Simulation summary

[r2SCAN+rVV10] wurtzite Al0.75Sc0.25N with Ca on 2.08% of the cation sites and O on 2.08% of the anion sites, stress-free, one quasi-random Al35Sc12CaN47O cell (remark: this method missed its lab check): electromechanical coupling kt² = 16.8 %
[rev-vdW-DF2] solid Sn(C6H11)3Cl (C6H11 has SMILES [CH-]1CCCCC1), molecular crystal, space group P21/c, 4 formula units per primitive cell (remark: the crystal's structure is less sure, from a coarse mesh): mean Sn-Cl bond length = 2.487 Å, mean Sn-C bond length = 2.196 Å, shortest intermolecular H-H contact = 2.12 Å, shortest intermolecular Cl-C contact = 3.33 Å, shortest intermolecular Cl-H contact = 2.81 Å, shortest intermolecular Sn-Cl contact = 3.10 Å
[LDA] single layer of NbOI2-type NbOCl2, under +1% biaxial strain, homogeneous polarization switching with fixed lattice constants (remark: not checked against measurements): switching barrier = 13.61 meV per 8-atom cell
[r2SCAN+rVV10] layered Ruddlesden-Popper perovskite Sr3Hf2O7, (001) film at +2% biaxial strain, space group Cmc21 (remark: not checked against measurements): calculated band gap = 4.47 eV
[rev-vdW-DF2] hydroxylated m-HfO2(-111) with 2.3 terminal and 2.3 bridging OH groups per nm², band of the Si-O stretch of O bonded to Hf and Si (one mode per cell) at the reacting site after the step O-H* + SiMe2(NMe2)2 → O-SiMe2(NMe2)* + HNMe2, supercell cross-section 1.3 nm² (remark: not checked against measurements; the product may have lower forms): infrared intensity (per cell, field normal to the surface) = 140 km/mol
[rev-vdW-DF2] an adlayer of PhEt on Ru(10-11), 0.93 nm² cell, PhEt: ethylbenzene (remark: not checked against measurements): mean adsorption energy per adsorbate (negative if bound) (1.1 per nm²) = -2.81 eV, mean adsorption energy per adsorbate (negative if bound) (2.2 per nm²) = -2.36 eV, mean adsorption energy per adsorbate (negative if bound) (3.2 per nm²) = -1.58 eV
[PBE0-D3(BJ)//ωB97X-D3(BJ)] gas-phase dissociative ionization e⁻ + allyl → CH2CHCH + H⁺ + 2 e⁻, parent molecule: allyl radical (remark: not checked against measurements): thermochemical threshold energy at 0 K = 18.17 eV
[PBEsol ΔSCF on r2SCAN geometries] rutile GeO2 (P42/mnm), V_O-F_O associate, charge +1, atom: O with 3 Ge at 1.78 to 1.88 Å, 3.9 Å from the defect (remark: such values missed their lab check): core-level O 1s binding-energy shift (relative to the perfect crystal) = 0.76 eV
[PBEsol ΔSCF on r2SCAN+rVV10 geometries] clean RuAl(110), C atom (bonded to H and 2 O, and to Ru of the surface) of intact adsorbed HCOOH, at a coverage of 1.00/nm² (remark: not checked against measurements; at best metastable, as a reacted form is lower): core-level C 1s binding-energy shift (relative to C bonded to H and 2 O in gaseous HCOOH, after adding the adsorbate-free surface's work function) = -4.10 eV
[ωB97M(2) with measured sublimation enthalpies and rev-vdW-DF2's formation energy of the solid] reaction MoO2Cl2(g) + 5 SiH3N(CH3)2(g) → MoSi2(s) + 5 CH3NCH2(g) + SiCl2(g) + 2 SiO(g) + 10 H2(g) (remark: the same calculation in ωB97M-V missed its lab check): reaction enthalpy at 298 K = 7.51 eV
[HSE06 on r2SCAN geometries] amorphous InGaZnO4 (cooled at 3 K/ps), O atom (bonded to 1 In, 2 Ga and 1 Zn; to 1 In, 1 Ga and 1 Zn without the defect; 2.60 Å from the defect) at an O vacancy holding one H (charge +1; as H on metal; the missing O was bonded to 3 Ga; nearest metals Ga at 1.6 Å, Ga at 2.1 Å, Ga at 2.7 Å, Ga at 2.8 Å and In at 3.3 Å) (remark: such values missed their lab check; a learned potential made the glass; includes a lasting rearrangement of the glass): quadrupole coupling C_Q of ¹⁷O = 4.07 MHz
[PBE0-D3(BJ)//ωB97X-D3(BJ)] separation of gas-phase Mo(NH2) into neutral Mo and NH2 fragments (remark: not checked against measurements; a structure keeps a stray imaginary mode): bond dissociation energy at 0 K = 2.64 eV
[ωB97M-V/SMD//B3LYP-D4] the second transition state in the aqueous oxidation of the Ga-P bond of Ga(OH)2(H2O)-PH2 (a cluster model of GaP) by H2O2, 3 further explicit waters, etchant at 1 mol/L, multistep oxidation; at this point: Ga-O forms: Ga-P Wiberg bond order (bond to the leaving group) = 0.64, intrinsic atomic orbital charge on the central Ga = 1.13 e, intrinsic atomic orbital charge on the leaving P = 0.83 e, Ga-O Wiberg bond order (forming bond) = 0.10
[CCSD(T)//ωB97X-D3(BJ)] gas-phase dissociative ionization e⁻ + Te2 → Te⁺ + Te + 2 e⁻, parent molecule: ditellurium (remark: not checked against measurements): thermochemical threshold energy at 0 K = 11.10 eV
[r²SCAN] one N atom replacing one O atom in amorphous In-Ga-Zn oxide (In:Ga:Zn atomic ratio 5:1:6), where the host O had bonds of 1.83 Å to Ga, 1.90 Å to Zn and 2.20 Å to In (remark: a learned potential made the glass; not checked against measurements, and a related check on crystals missed; a single hole may be bound too weakly; one site in one model): effective correlation energy U = 0.11 eV
[r2SCAN + Boltzmann transport with a constant mean free path] Li3Ga2 (R-3m), r2SCAN structure (remark: this method missed its lab check): apparent carrier density from the size of the mean Hall coefficient at 295 K = 1.96 ×10²² cm⁻³, Hall mobility at 295 K per nm of mean free path = 2.05 cm²/(V s)
[r2SCAN+rVV10] clean TiN(100), bis(ethylcyclopentadienyl)ruthenium adsorbed on a full inhibitor layer of isopropanol (bound by iPrOH → C3H7O* + ½ H2; 5.0 per nm²), simulation cell cross-section 1.78 nm² (remark: not checked against measurements; its electronic state is in doubt): molecular adsorption energy (negative if bound) = -0.57 eV
[HSE] one F atom replacing one O atom in amorphous In-Ga-Zn oxide (In:Ga:Zn atomic ratio 2:1:1), per-site values, averaged (remark: a learned potential made the glass; not checked against measurements): reaction energy of filling the O vacancy (negative if favourable) (from ½F2, charge 0 when empty and +1 when filled, Fermi level at the conduction band minimum) = -4.40 eV, reaction energy of filling the O vacancy (negative if favourable) (from ½F2, charge +2 when empty and +1 when filled, Fermi level at the conduction band minimum) = -4.48 eV
[ωB97M-V/SMD//B3LYP-D4] the intermediate in the aqueous oxidation of the Si-Si bond of SiH2(OH)-SiH2CH3 (a cluster model of carbon-doped silicon) by HO2⁻, 3 further explicit waters, etchant at 1 mol/L, multistep oxidation; at this point: adduct: Si-Si Wiberg bond order (bond to the leaving group) = 0.94, intrinsic atomic orbital charge on the central Si = 0.84 e, intrinsic atomic orbital charge on the leaving Si = 0.56 e
[rev-vdW-DF2] bare W(110) surface, ordered monolayer of the alcohol C18H38O (R-OH → RO* + ½ H2, R = octadecyl) (remark: this kind of calculation missed its lab check): packing density with the lowest energy per molecule (out of 3.54, 4.04 and 4.72) = 3.54 molecules/nm²
[r2SCAN+rVV10//rev-vdW-DF2] cleavage of adsorbed cyclo[CH(SiH2)CHCHCHCH] into adsorbed cyclopentadienyl and adsorbed SiH2 on the Si-terminated Mo3Si(110) surface (remark: the same calculation in rev-vdW-DF2 missed its lab check): activation barrier from the adsorbed reactant = 0.29 eV
[r²SCAN] TaMo2B2 (P4/mbm), r2SCAN structure: ballistic conductance per area (across the (001) plane) = 0.698 ×10¹⁵ S/m², ballistic conductance per area (across the (100) plane) = 0.747 ×10¹⁵ S/m², ballistic conductance per area (across the (110) plane) = 0.711 ×10¹⁵ S/m², ballistic conductance per area (across the (101) plane) = 0.717 ×10¹⁵ S/m², ballistic conductance per area (across the (111) plane) = 0.728 ×10¹⁵ S/m²
[rev-vdW-DF2 on r2SCAN+rVV10 geometries] vitreous Al2SiO5, reaction Si-O + H2O → Si-OH + H-O of one molecule with one Si-O bond, at the bond with the lowest TS energy found (remark: barely checked against measurements; a learned potential made the glass; probably about 0.2 eV too low, to judge by coupled cluster on molecules; the search is unsure in glasses with a metal; the attacked bond doesn't fully break; includes the molecule's move from another atom, where it may react more easily): activation barrier (from the molecule's lowest state beside the bond) = 0.51 eV
[transition-state theory on rev-vdW-DF2//r2SCAN+rVV10] amorphous Si3N4 with 4.3 NH2 and 4.3 NH per 100 Å² of surface, Hf(NO3)4 adsorbed on a full inhibitor layer of acetic acid (bound by AcOH + NH2* → C2H3O2* + NH3; 4.3 per nm²), simulation cell cross-section 1.16 nm² (remark: not checked against measurements; one patch of a glass that a learned potential made; the slab has a lower form; with estimated vibrations): Arrhenius activation energy of molecular desorption (250 °C) = 1.02 eV, log10 of the rate constant of molecular desorption in s⁻¹ (150 °C) = 8.4, log10 of the rate constant of molecular desorption in s⁻¹ (250 °C) = 10.7, log10 of the rate constant of molecular desorption in s⁻¹ (350 °C) = 12.3